- beta1-NiZn, +3% biaxial strain parallel to (001), zero out-of-plane strain: DFT-PBEsol lowest optical phonon at the zone centre (negative if imaginary) 223.7 cm⁻¹
- rhombohedral perovskite LaGaO3: PET-OMAD-S (machine-learned potential) lowest optical phonon at the zone centre (negative if imaginary) 92.82 cm⁻¹
- MoSSe, two-dimensional crystal: PET-OMat-S (machine-learned potential) lowest optical phonon at the zone centre (negative if imaginary) 142.6 cm⁻¹
- MgCd2ZnTe4 (space group #8): MACE-MPA-0+D3(BJ) (machine-learned potential) lowest optical phonon at the zone centre (negative if imaginary) 24.95 cm⁻¹
- Ta2CSi (space group #166): PET-MAD-S 1.6 (machine-learned potential) lowest optical phonon at the zone centre (negative if imaginary) 124.6 cm⁻¹
- Pb2SeTe (space group #166): PET-OMAD-S (machine-learned potential) lowest optical phonon at the zone centre (negative if imaginary) 46.89 cm⁻¹
- SrCeO3 (space group #156): DFT-PBE lowest optical phonon at the zone centre (negative if imaginary) 107.2 cm⁻¹, mean electronic relative permittivity 5.718, long-wavelength refractive index (mean over directions) 2.391
- cubic Rb2TeI6: DFT-PBEsol lowest optical phonon at the zone centre (negative if imaginary) -27.02 cm⁻¹